DFT results

diamond-cubic Ge [Fd-3m], Si on Ge's site next to interstitial H, at the measured lattice, charge 0, spin 1/2, about C3v symmetry, nucleus: Ge with 4 Ge at 2.43 to 2.45 Å, 6.65 Å from the atom with the most spin, mean of 3 alike by PBEsol on HSE06 geometries (remark: this charge is never the stable one; probably depends on the cell's size; the isotropic part lacks core polarization) -> isotropic hyperfine coupling A$_{iso}$ of the ⁷³Ge nucleus -10.2 MHz, ⁷³Ge axial hyperfine parameter b (defined by A∥ = a + 2b) 0.08 MHz
aqueous-phase Si–F hydrolysis of Si(OH)$_{3}$-F by H2O, no additional explicit H2O molecules, 1 mol/L etchant, associative route by ωB97M-V/SMD//B3LYP-D4 (remark: this method missed its lab check) -> Gibbs free energy of association of the separated reactants into the reactant complex at 25 °C 5.6 kJ/mol, relative Gibbs energy of the intermediate adduct (25 °C, separated reactants taken as zero) 37.2 kJ/mol, Gibbs free energy of TS2 (Si–F bond cleavage with H transfer) relative to the separated reactants at 25 °C 130.0 kJ/mol, relative free energy of the product complex (PC) at 25 °C, with the sum of the isolated reactants set to zero 40.5 kJ/mol
Ti$_{2}$AlC [P6$_{3}$/mmc], Cd substitutional on C (Cd$_{\mathrm{C}}$) by PBEsol on r2SCAN geometries (remark: not checked against measurements) -> solution energy of Cd relative to bulk Cd and diamond 7.84 eV
LuPdGe [Imm2], r2SCAN-relaxed structure, a < c < b by LAK -> ρ₀λ product along a (constant mean free path approximation) 14.9 ×10⁻¹⁶ Ω m², ρλ along the b axis at constant λ 45.5 ×10⁻¹⁶ Ω m², ρ₀λ product along c (constant mean free path approximation) 38.9 ×10⁻¹⁶ Ω m², ρλ product (constant mean free path, from the direction-averaged conductivity) 26.1 ×10⁻¹⁶ Ω m²
amorphous Ga-Zn oxide (Ga:Zn = 1:2), O atom (bonded to 2 Ga and 1 Zn; 3.27 Å from the defect) at interstitial H (charge -1; as a hydroxyl; nearest metals Ga at 2.4 Å, Ga at 2.5 Å, Zn at 2.8 Å, Ga at 2.8 Å and Zn at 3.3 Å) by DFT-r2SCAN (remark: not checked against measurements; a learned potential made the glass; it may ionize in a larger cell; metals trap two of the electrons, and in HSE06 such forms are almost never as stable as charge +1; includes a lasting rearrangement of the glass; without the cell's charged background, about 0.2 eV higher per unit of positive charge; with the core hole its sign may differ) -> initial-state O 1s core-level shift (CLS) from the mean O binding energy in the defect-free film 0.01 eV, O 1s binding energy shift in the initial-state approximation, relative to the same atom without the defect 0.06 eV
missing N atom near the interface of a Si$_{3}$N$_{4}$ film on Si(001), within non-crystalline Si$_{3}$N$_{4}$, 2.1 Å from interface no. 1 by HISS (remark: one site in one model; a lower state of another sort isn't counted; the same calculation in HSE06 missed its lab check) -> thermodynamic charge-state transition energy (+1/0) from the top of the silicon valence band 0.74 eV
hexagonal lanthanum sesquioxide [P$\bar{3}$m1], Co substitutional on La (Co$_{\mathrm{La}}$), charge -2, spin 1, about C1 symmetry, nucleus: La with 7 O at 2.36 to 2.74 Å and 1 Co at 3.08 Å, 3.08 Å from the atom with the most spin by r2SCAN on HSE06 geometries (remark: hardly checked against measurements for such a metal; the isotropic part lacks core polarization) -> isotropic hyperfine constant a$_{iso}$ of ¹³⁹La -3.65 MHz, anisotropic ¹³⁹La hyperfine coupling constant b (A∥ = a + 2b) -0.47 MHz
reaction Al(N(CH3)3)* → Al* + N(CH3)3* on Al/Cu-terminated η2-CuAl(001) (axes b < c < a) by optB88-vdW//rev-vdW-DF2 (remark: the same calculation in rev-vdW-DF2 missed its lab check) -> activation energy from the adsorbed reactant 0.71 eV
α-cristobalite SiO2(101) with 4.9 single silanols per nm², band of the rock of CH3 bonded to Si (mixed with the antisymmetric Si-C stretch of CH3 bonded to Si; motion of the slab's own bonds; the 3rd highest in wavenumber of 3 such; 2 modes per cell) at the reacting site before the step O-SiMe3* + SiH(NMe2)3 → O-SiH(NMe2)2* + SiMe3(NMe2) (earlier: SiMe3(NMe2) binds at O-H and loses NMe2 as HNMe2), 1.6 nm² cell by DFT-PBEsol (remark: not checked against measurements; less sure, as it couples to atoms that were held; rough, from few k-points) -> IR band intensity per simulation cell (sum over both field directions parallel to the surface) 6.3 km/mol
monoclinic zirconium(IV) oxide [P2$_{1}$/c], Cl substitutional on O next to a Ta substitutional on Zr (Cl$_{\mathrm{O}}$–Ta$_{\mathrm{Zr}}$), charge -2, on the O site with 3 Zr at 2.05 to 2.16 Å, atom: O with 3 Zr at 2.04 to 2.34 Å and 1 Ta at 2.18 Å, 2.2 Å from the defect by DFT-r2SCAN -> QTAIM atomic charge of O in the ground state -1.33 e, defect-induced change in the Bader charge on oxygen 0.03 e
otherwise hydrogen-saturated 2×1 silicon (001) surface, band of the antisymmetric C-H stretch of CH3 bonded to Si (2 modes per cell) at the reacting site after the step SiH3CH3(g) → SiH3* + CH3* (at the two atoms of one dimer (bare Si and bare Si)), 2.4 nm² surface cell by rev-vdW-DF2 (remark: the product may have lower forms) -> intensity-weighted mean harmonic frequency 3016 cm^-1
rutile (titanium(IV) oxide), Co substitutional on Ti (Co$_{\mathrm{Ti}}$), charge +2, spin 3/2, about Cs symmetry, nucleus: Ti with 6 O at 1.82 to 2.17 Å, 2.17 Å from the atom with the most spin by r2SCAN on HSE06 geometries (remark: hardly checked against measurements for such a metal; a lower, rearranged state exists; in a test radical the isotropic part was over 25% off the all-electron value) -> isotropic part of the ⁴⁷Ti hyperfine tensor 2.16 MHz, A$_{dip}$(⁴⁷Ti) (A∥ = A$_{iso}$ + 2A_dip) -0.07 MHz